compound; symmetry; functional; remark; enthalpy of formation [eV/atom]
C9H8BrNO; P-1; LDA; doubtful: it includes the strain energy of another functional's geometry; -0.13